Simulation summary

r2SCAN+rVV10 gives I4/mmm Gd2BiO2(001) on I41/a SrZnF4(001) (remark: this method failed a lab check: work of separation) a work of interfacial separation of 2.45 J m-2.
r2SCAN+rVV10 gives P6/mmm BaAg5(11-21) on Fm-3m Cu(110), fit 3 a work of interfacial separation of 2.21 J m-2, a shortest film–substrate distance of 2.51 Å and a work function of BaAg5 minus that of Cu of -1.22 eV.
r2SCAN+rVV10 predicts that Fm-3m ZrO2(111) on P63mc ZnO(10-10) has a work of interfacial separation of 1.33 J m-2, a shortest film–substrate distance of 1.96 Å and an interfacial dipole energy of 0.409 eV.
r2SCAN+rVV10 predicts that PaOBr3(001)/ZnAs2(010) has a work of interfacial separation of 0.307 J m-2, a shortest film–substrate distance of 2.83 Å and an interfacial dipole energy of 0.225 eV.
r2SCAN+rVV10 predicts that Al(111)/Al2Ge2O7(100) (remark: this method failed a lab check: work of separation) has a work of interfacial separation of 1.47 J m-2.
r2SCAN+rVV10 predicts that Mo(110) on Sc2Si2O7(111) (thortveitite structure) (remark: this method failed a lab check: a work of adhesion's change between two substrates) has a work of separation (WoS) of 1.73 J m-2, an adhesion energy Wad (capped at twice the metal's surface energy) of 1.73 J m-2 and a contact angle of 119 deg.
r2SCAN+rVV10 predicts that BaNbO3(100)/CuAl(001) has a work of interfacial separation of 2.17 J m-2, a shortest film–substrate distance of 1.98 Å and a work function of BaNbO3 minus that of CuAl of -2.14 eV.
r2SCAN+rVV10 predicts that Fm-3m DyH2(111) on P63/mmc Ru(10-11), fit 3 has a work of interfacial separation of 3.10 J m-2, a shortest film–substrate distance of 1.76 Å and a work function of DyH2 minus that of Ru of -2.06 eV.
r2SCAN+rVV10 predicts that CaZn2P2(0001)/CaF2(111) has a work of interfacial separation of 0.829 J m-2, a shortest film–substrate distance of 2.16 Å and an interfacial dipole energy of 1.04 eV.
r2SCAN+rVV10 predicts that AlSb(100)/BaMg2As2(10-11) has a work of interfacial separation of 0.708 J m-2, a shortest film–substrate distance of 2.50 Å and an interfacial dipole energy of 1.94 eV.
r2SCAN+rVV10 predicts that cubic GeTe(110)/BaTe2(101) has a work of interfacial separation of 0.749 J m-2, a shortest film–substrate distance of 2.71 Å and an interfacial dipole energy of 0.408 eV.
r2SCAN+rVV10 predicts that α-W(110)/CoAl(110) has a work of interfacial separation of 5.26 J m-2, a shortest film–substrate distance of 2.53 Å and a work function of W minus that of CoAl of -0.202 eV.
r2SCAN+rVV10 predicts that P63/m Si3N4(0001) on F-43m GaP(111)A, fit 2 has a work of interfacial separation of 2.25 J m-2, a shortest film–substrate distance of 1.91 Å and an interfacial dipole energy of 1.53 eV.
r2SCAN+rVV10 predicts that Au(110)/cubic La2O3(110) (remark: this method failed a lab check: work of separation) has a work of interfacial separation of 1.13 J m-2.
r2SCAN+rVV10 gives CuAlSe2(110)/Si3Ge(112) [diamond structure (110)] a work of interfacial separation of 1.83 J m-2, a shortest film–substrate distance of 2.24 Å and an interfacial dipole energy of -0.287 eV.
r2SCAN+rVV10 predicts that P-3m1 La2O3(0001) on R-3m RbErO2(10-14), fit 2 has a work of interfacial separation of 0.949 J m-2, a shortest film–substrate distance of 2.31 Å and an interfacial dipole energy of 1.69 eV.
r2SCAN+rVV10 predicts that TiN(100)/RbHoSe2(10-14), coincidence cell 2 (remark: this method failed a lab check: work of separation) has a work of interfacial separation of 0.757 J m-2.
r2SCAN+rVV10 gives Fm-3m Pb(100) on R-3 ZnTiO3(10-14) (remark: this method failed a lab check: work of separation) a work of interfacial separation of 0.514 J m-2.
r2SCAN+rVV10 gives WB(001)/ThRh3(100) a work of interfacial separation of 4.91 J m-2, a shortest film–substrate distance of 2.07 Å and a work function of WB minus that of ThRh3 of -0.189 eV.
r2SCAN+rVV10 predicts that Na(110) on TaN-ended TaN(10−11) (tungsten carbide type) has a work of separation (WoS) of 1.12 J m-2, an adhesion energy Wad (capped at twice the metal's surface energy) of 0.526 J m-2, a contact angle of 0 deg and a vertical distance across the interface of 2.20 Å.
r2SCAN+rVV10 predicts that Ti5Te4(110)/CaO2(001) (remark: this method failed a lab check: work of separation) has a work of interfacial separation of 2.29 J m-2.
r2SCAN+rVV10 gives CuScO2(10-10)/AlInN2(010) [wurtzite (10-10)] a work of interfacial separation of 0.986 J m-2, a shortest film–substrate distance of 2.07 Å and an interfacial dipole energy of 0.159 eV.
r2SCAN+rVV10 predicts that KAs(001)/Na2S(110) has a work of interfacial separation of 0.341 J m-2, a shortest film–substrate distance of 2.94 Å and an interfacial dipole energy of -0.663 eV.
r2SCAN+rVV10 gives PrCd(100)/Cu(100), coincidence cell 2 a work of interfacial separation of 2.52 J m-2, a shortest film–substrate distance of 2.70 Å and a work function of PrCd minus that of Cu of -1.58 eV.
r2SCAN+rVV10 gives LaCu2(10-10)/MgTe(10-10) (remark: this method failed a lab check: work of separation) a work of interfacial separation of 1.10 J m-2.
r2SCAN+rVV10 predicts that Pd(111)/SrSiO3(10-1) (remark: this method failed a lab check: work of separation) has a work of interfacial separation of 0.803 J m-2.
r2SCAN+rVV10 gives InGaO3(0001)/Ag2SeO4(001) a work of interfacial separation of 0.997 J m-2, a shortest film–substrate distance of 1.94 Å and an interfacial dipole energy of 0.304 eV.
r2SCAN+rVV10 gives HgCdTe2(001) [zincblende (100)]/InSb(100) a work of interfacial separation of 0.917 J m-2, a shortest film–substrate distance of 2.72 Å and an interfacial dipole energy of 0.171 eV.
r2SCAN+rVV10 gives Ir4Si5(001)/Cu(100), coincidence cell 3 a work of interfacial separation of 3.07 J m-2, a shortest film–substrate distance of 2.16 Å and a work function of Ir4Si5 minus that of Cu of -0.267 eV.
r2SCAN+rVV10 predicts that SnO(001)/CaTiO3(010) has a work of interfacial separation of 0.576 J m-2, a shortest film–substrate distance of 3.04 Å and an interfacial dipole energy of -0.838 eV.
r2SCAN+rVV10 gives Na(111)/Hf2S(0001) a work of interfacial separation of 2.02 J m-2, a shortest film–substrate distance of 2.66 Å and a work function of Na minus that of Hf2S of -3.38 eV.
r2SCAN+rVV10 predicts that Ag(110)/As2SO6(001) (remark: this method failed a lab check: work of separation) has a work of interfacial separation of 0.400 J m-2.